First-principles data

tetragonal Ta$_{2}$Ru (0 0 1) (space group I4/mmm, #139), 4.8 Å slab / HISS+SOC / density of states N(E) averaged over approximately E$_{F}$ ± 0.2 eV: 0.958 states/eV per atom
tetragonal Hf$_{2}$CoGe$_{2}$ (1 0 0) (space group P4/mbm, #127), 6.2 Å slab / DFT-r2SCAN / density of states N(E) averaged over approximately E$_{F}$ ± 0.2 eV: 1.025 states/eV per atom
rhombohedral Co$_{3}$Ni (11$\bar{2}$0) (space group R$\bar{3}$m, #166), 7.3 Å slab / vdW-DF-C09 / density of states N(E) averaged over approximately E$_{F}$ ± 0.2 eV: 1.190 states/eV per atom / spin polarization ratio near the Fermi energy: -77.68 % / largest local magnetic moment (spin contribution): 1.853 μ_B
TiCu2Al4 (space group R3m), (11-20) surface, 5.6 Å film / DFT-PBEsol / density of states N(E) averaged over approximately E$_{F}$ ± 0.2 eV: 0.543 states/eV per atom
tetragonal Hf$_{5}$MnFe$_{4}$ (1 1 0) (space group P4/mmm, #123), 4.4 Å slab / DFT-r2SCAN / density of states N(E) averaged over approximately E$_{F}$ ± 0.2 eV: 1.010 states/eV per atom / spin polarization ratio near the Fermi energy: -44.32 % / largest local magnetic moment (spin contribution): 3.225 μ_B
hexagonal Au$_{2}$SnBi (11$\bar{2}$0) (space group P$\bar{6}$m2, #187), 4.5 Å slab / DFT-HSE06 / density of states N(E) averaged over approximately E$_{F}$ ± 0.2 eV: 0.333 states/eV per atom
Rh4NiSi2 (space group R-3m) / DFT-r2SCAN (remark: doubtful: a missing or small moment may come from starting with too little spin, or none) / density of states N(E) averaged over approximately E$_{F}$ ± 0.2 eV: 0.721 states/eV per atom
tetragonal neptunium (Np) (space group P4/nmm, #129) / MS-B86bl / density of states N(E) averaged over approximately E$_{F}$ ± 0.2 eV: 2.135 states/eV per atom
Ti3W3Al2 (space group R32), (10-10) surface, 6.1 Å film / HSEsol / density of states N(E) averaged over approximately E$_{F}$ ± 0.2 eV: 0.584 states/eV per atom
Co2CuSn4 (space group R-3m) / DFT-PBEsol / density of states N(E) averaged over approximately E$_{F}$ ± 0.2 eV: 0.542 states/eV per atom
MgLa2P2, (100) film, about 12 Å thick (on the ordered crystal's own axes), with Y for the outermost La / PBEsol+SOC / density of states N(E) averaged over approximately E$_{F}$ ± 0.2 eV: 0.541 states/eV per atom
orthorhombic NbPt (1 0 0) (space group Pmma, #51), 11.5 Å slab / DFT-PBEsol / density of states N(E) averaged over approximately E$_{F}$ ± 0.2 eV: 0.961 states/eV per atom
cubic V$_{4}$SiSe$_{8}$ (0 0 1) (space group F$\bar{4}$3m, #216), 14.9 Å slab / DFT-r2SCAN / density of states N(E) averaged over approximately E$_{F}$ ± 0.2 eV: 0.125 states/eV per atom / spin polarization ratio near the Fermi energy: -11.57 % / largest local magnetic moment (spin contribution): 2.067 μ_B
cubic Ti$_{2}$CoCu (space group Fm$\bar{3}$m, #225) / DFT-PBEsol / density of states N(E) averaged over approximately E$_{F}$ ± 0.2 eV: 1.135 states/eV per atom / average Fermi velocity: 2.594 10⁵ m/s / shear modulus (VRH average): 35.30 GPa / VRH Young's modulus: 99.12 GPa / C$_{11}$: 203.8 GPa / C$_{12}$: 155.7 GPa
hexagonal Ca$_{6}$AuSb$_{2}$ (10$\bar{1}$0) (space group P$\bar{6}$2m, #189), 21.3 Å slab / DFT-PBEsol (remark: doubtful: the k-mesh, or the interpolation on it, may be too coarse) / density of states N(E) averaged over approximately E$_{F}$ ± 0.2 eV: 0.358 states/eV per atom
Nb8Au (space group I4/mmm), (101) surface, 12.7 Å film / MS1 / density of states N(E) averaged over approximately E$_{F}$ ± 0.2 eV: 0.994 states/eV per atom
cubic NbMo$_{3}$ (1 1 0) (space group Fm$\bar{3}$m, #225), 4.5 Å slab / HSE12s / density of states N(E) averaged over approximately E$_{F}$ ± 0.2 eV: 0.798 states/eV per atom
Nb2Ni (space group I4/mcm) / r2SCAN+rVV10 / density of states N(E) averaged over approximately E$_{F}$ ± 0.2 eV: 1.088 states/eV per atom
tetragonal ZrPd$_{5}$In$_{4}$ (1 1 0) (space group P4/mmm, #123), 4.7 Å slab / DFT-r2SCAN / density of states N(E) averaged over approximately E$_{F}$ ± 0.2 eV: 0.481 states/eV per atom
tetragonal SrCa$_{2}$Au$_{3}$ (1 0 1) (space group P4/mmm, #123), 10.3 Å slab / WC / density of states N(E) averaged over approximately E$_{F}$ ± 0.2 eV: 0.565 states/eV per atom
HfTa$_{2}$Mn$_{3}$, film, in (110) orientation,, approximately 9 Å thick, with Re on the outermost Mn sites / EV93 / density of states N(E) averaged over approximately E$_{F}$ ± 0.2 eV: 0.857 states/eV per atom
tetragonal Mg$_{5}$Rh$_{4}$In (1 1 0) (space group P4/mmm, #123), 8.8 Å slab / DFT-r2SCAN / density of states N(E) averaged over approximately E$_{F}$ ± 0.2 eV: 0.536 states/eV per atom
Co$_{2}$Pt, film, in (001) orientation,, approximately 11 Å thick, with Fe on the outermost Co sites / mBEEF / density of states N(E) averaged over approximately E$_{F}$ ± 0.2 eV: 0.804 states/eV per atom / largest local magnetic moment (spin contribution): 3.234 μ_B
tetragonal Rh$_{4}$Cu (1 1 0) (space group I4/m, #87), 12.6 Å slab / rev-vdW-DF2 / density of states N(E) averaged over approximately E$_{F}$ ± 0.2 eV: 1.360 states/eV per atom